Computed values

When AlGaNAs (#25) is calculated with PBE, the N(E) within ~0.2 eV of E_F is 0.150 states/eV per atom, the mean carrier speed at the Fermi energy is 4.506 10⁵ m/s, the polycrystalline shear modulus in the Voigt-Reuss-Hill approximation is 49.92 GPa, the E_VRH is 128.2 GPa, the Poisson's ratio (Voigt–Reuss–Hill average) is 0.284 and the Vickers hardness predicted by an empirical model is 7.538 GPa.
We ran rev-vdW-DF2 on Z-phase CrNbN (-1.5% biaxial strain in the (001) plane, other dimensions held) and found that its N(E) within ~0.2 eV of E_F is 0.371 states/eV per atom, its strain energy is 13.14 meV atom⁻¹ and its avg. in-plane stress (+ = tension) is -12.94 GPa.
When RuHfSr2O6 (#87) is calculated with LDA, the N(E) within ~0.2 eV of E_F is 0.328 states/eV per atom, the spin polarization around the Fermi energy is -68.17 % and the maximum atom-resolved spin moment is 1.361 μ_B.
When ZrWSe2Te2 (#156) is calculated with rev-vdW-DF2, the N(E) within ~0.2 eV of E_F is 0.438 states/eV per atom.